Calculated properties

At the r²SCAN level, orthorhombic Sc2Sn5 [Pmmn] shows a free-carrier plasma energy without interband screening of 4.41 eV, a minimum unscreened plasma energy over polarizations of 2.74 eV, a lowest-energy plasmon of 14.26 eV, a negative of the ratio of the real to the imaginary part of the permittivity at 633 nm of 0.36, a solar absorptivity of the opaque material of 33 % and a visible transmittance T_vis at a film thickness of 10 nm of 19 %. According to r²SCAN, rhombohedral Cu2Sn3 [R-3c] has a free-carrier plasma energy without interband screening of 5.99 eV, a minimum unscreened plasma energy over polarizations of 5.91 eV, a lowest-energy plasmon of 14.06 eV, a negative of the ratio of the real to the imaginary part of the permittivity at 633 nm of 1.4, a solar absorptivity of the opaque material of 19 % and a visible transmittance T_vis at a film thickness of 10 nm of 15 %. At the r²SCAN level, Pa2Ir6B [Fm-3m] shows a free-carrier plasma energy without interband screening of 3.34 eV, a lowest-energy plasmon of 14.41 eV, a solar absorptivity of the opaque material of 46 %, a visible transmittance T_vis at a film thickness of 10 nm of 19 % and a mean imaginary dielectric constant ε₂ due to interband transitions at wavelengths of 800 to 2500 nm of 36. According to r²SCAN, tetragonal ordered BaIn3.5Ga0.5 [P-4m2] has a free-carrier plasma energy without interband screening of 3.90 eV, a minimum unscreened plasma energy over polarizations of 2.64 eV, a lowest-energy plasmon of 10.63 eV, a negative of the ratio of the real to the imaginary part of the permittivity at 633 nm of 0.03, a solar absorptivity of the opaque material of 37 % and a visible transmittance T_vis at a film thickness of 10 nm of 17 %. According to r²SCAN, orthorhombic PtCu5Al2 [Pbam] has a free-carrier plasma energy without interband screening of 6.22 eV, a minimum unscreened plasma energy over polarizations of 5.88 eV, a lowest-energy plasmon of 18.27 eV, a negative of the ratio of the real to the imaginary part of the permittivity at 633 nm of 0.94, a solar absorptivity of the opaque material of 27 % and a visible transmittance T_vis at a film thickness of 10 nm of 39 %. At the r²SCAN level, rhombohedral Pd3Ge4 [R-3m] shows a free-carrier plasma energy without interband screening of 6.36 eV, a minimum unscreened plasma energy over polarizations of 5.33 eV, a lowest-energy plasmon of 16.80 eV, a negative of the ratio of the real to the imaginary part of the permittivity at 633 nm of 0.41, a solar absorptivity of the opaque material of 32 % and a visible transmittance T_vis at a film thickness of 10 nm of 24 %. At the r²SCAN level, orthorhombic MoCr2C [Cmcm] shows a free-carrier plasma energy without interband screening of 3.84 eV, a minimum unscreened plasma energy over polarizations of 2.61 eV, a solar absorptivity of the opaque material of 35 %, a visible transmittance T_vis at a film thickness of 10 nm of 14 %, a width of the photon-energy range with hyperbolic dispersion of 0.00 eV and a mean imaginary dielectric constant ε₂ due to interband transitions at wavelengths of 800 to 2500 nm of 66. According to r²SCAN, orthorhombic BaCu2Ga3 [Cmcm] has a free-carrier plasma energy without interband screening of 3.10 eV, a minimum unscreened plasma energy over polarizations of 2.01 eV, a lowest-energy plasmon of 12.07 eV, a negative of the ratio of the real to the imaginary part of the permittivity at 633 nm of 0.03, a solar absorptivity of the opaque material of 41 % and a visible transmittance T_vis at a film thickness of 10 nm of 18 %. According to r²SCAN, ZrAl3 [Pmmn] has a free-carrier plasma energy without interband screening of 2.80 eV, a minimum unscreened plasma energy over polarizations of 2.49 eV, a lowest-energy plasmon of 16.42 eV, a solar absorptivity of the opaque material of 45 %, a visible transmittance T_vis at a film thickness of 10 nm of 17 % and a width of the photon-energy range with hyperbolic dispersion of 0.00 eV. At the r²SCAN level, rhombohedral Sc3Ir4Zn [R-3m] shows a free-carrier plasma energy without interband screening of 5.73 eV, a minimum unscreened plasma energy over polarizations of 5.66 eV, a lowest-energy plasmon of 12.98 eV, a negative of the ratio of the real to the imaginary part of the permittivity at 633 nm of 0.32, a solar absorptivity of the opaque material of 40 % and a visible transmittance T_vis at a film thickness of 10 nm of 32 %. At the r²SCAN level, orthorhombic LaSnSi [Cmcm] shows a free-carrier plasma energy without interband screening of 4.06 eV, a minimum unscreened plasma energy over polarizations of 1.70 eV, a lowest-energy plasmon of 13.15 eV, a negative of the ratio of the real to the imaginary part of the permittivity at 633 nm of 0.10, a solar absorptivity of the opaque material of 45 % and a visible transmittance T_vis at a film thickness of 10 nm of 29 %. According to r2SCAN+U, Sr4CuFe3O12 [Im-3m] has a free-carrier plasma energy without interband screening of 3.16 eV, a solar absorptivity of the opaque material of 60 %, a visible transmittance T_vis at a film thickness of 10 nm of 63 % and a mean imaginary dielectric constant ε₂ due to interband transitions at wavelengths of 800 to 2500 nm of 7.7.